Simulation summary

1. TiN(100) (clean surface), surface N atom (bonded to 5 Ti, and to Zr of the adsorbate; 0.1 Å above the adsorbate-free surface's top heavy atom) beside the adsorbed product of the step Zr(NMe2)4 → Zr(NMe2)3* + NMe2*, coverage 0.86 per nm²: r²SCAN+rVV10 (remark: the program warned about the relaxation's electronic state; the product may have lower forms) distance from N to its nearest bonded Ti neighbour 2.10 Å, length of the longest nitrogen–titanium bond 2.22 Å, r(N_surf–Zr_ads) 2.12 Å